DFT results

| crystal | symmetry | case | functional | result |
|---|---|---|---|---|
| tetragonal EuIr<sub>3</sub>P | P4/nmm | - | r²SCAN | average volume per atom 17.0 Å³/atom |
| Ba2As | R-3m | - | r2SCAN+rVV10 | ρ<sub>calc</sub> 3.69 g/cm3 |
| tetragonal Ni<sub>2</sub>Sc<sub>3</sub>B<sub>2</sub>N<sub>3</sub> | I4/mmm | - | r²SCAN | computed band gap E<sub>g</sub> 0.00 eV |
| orthorhombic Tl<sub>2</sub>PbCdSe<sub>4</sub> | I222 | - | r2SCAN+rVV10 | magnetic moment per atom 0.00 μ_B/atom |
| TlRuO4 | C2/c | - | r²SCAN | ρ<sub>calc</sub> 8.18 g/cm3; energy above the convex hull of competing phases 126 meV per atom; cohesive energy (E<sub>coh</sub>) 4.12 eV per atom; DOS at E<sub>F</sub> 0.43 per eV per atom |
| TlSe-type In<sub>0.5</sub>Ga<sub>0.5</sub>Se | - | - | r2SCAN+rVV10 | ρ<sub>calc</sub> 5.62 g/cm3; energy above the convex hull of competing phases 86 meV per atom; cohesive energy (E<sub>coh</sub>) 3.35 eV per atom; DOS at E<sub>F</sub> 0.03 per eV per atom |
| V2W2GeC3 | P-6m2 | no spin | r²SCAN | ρ<sub>calc</sub> 10.70 g/cm3; cohesive energy (E<sub>coh</sub>) 6.75 eV per atom; DOS at E<sub>F</sub> 0.603 per eV per atom |
| Sr2ScReO6 | P21/c | - | r²SCAN | ρ<sub>calc</sub> 6.50 g/cm3; energy above the convex hull of competing phases -28 meV per atom; cohesive energy (E<sub>coh</sub>) 6.17 eV per atom |
| orthorhombic Cs<sub>4</sub>CuO<sub>3</sub> | Immm | - | r2SCAN+rVV10 | formation enthalpy -1.07 eV per atom |
| ScRuSn | P-62m | - | r²SCAN | formation enthalpy -0.52 eV per atom |
| tetragonal MgRuInSn | P4<sub>2</sub>nm | spin polarization neglected | r²SCAN | formation enthalpy -0.24 eV per atom |
| rhombohedral CsLi<sub>2</sub>GdI<sub>6</sub> | R-3 | - | PBE | magnetic moment per atom 0.70 μ_B/atom |